First-principles data

Within OFR2, Ba3TaNbCrO9 (space group P3m1) is found to have an electronic density of states near the Fermi level (within about 0.4 eV) of 0.141 states/eV per atom, a spin polarization near E_F of -79.92 % and a maximum site-projected spin moment of 2.449 μB.

Within DFT (PBEsol), Cd substituting for Pt in A15 V3Pt (space group Pm-3n) (1 in 8) is found to have an electronic density of states near the Fermi level (within about 0.4 eV) of 1.214 states/eV per atom.

Within r2SCAN meta-GGA, neutral Va(Ta) (next to 1 Hf, 3 Ta and 12 V) in intermetallic HfTa3V8 (space group P3m1) (36-atom simulation cell) is found to have an electronic density of states near the Fermi level (within about 0.4 eV) of 1.163 states/eV per atom.

Within DFT (PBEsol), Pd(Pt) in intermetallic PtZn7 (space group Fm-3m) (25% Pd-doped) is found to have an electronic density of states near the Fermi level (within about 0.4 eV) of 0.246 states/eV per atom.